Compound; Symmetry; Case; Functional; Remark; Te 3d core-level shift relative to the perfect crystal [eV]
zinc-blende CdTe; F-43m; Cl on Te's site, charge +1, atom: Te with 4 Cd at 2.80 to 2.87 Å, 4.6 Å from the defect; PBEsol ΔSCF on r2SCAN geometries; such values missed their lab check, which had only other elements; 0.29